DFT results

Task: estimate the r2SCAN+rVV10 result for Bi1 Pd2 Y1 in #225.
Answer: theoretical electronic band gap 0.00 eV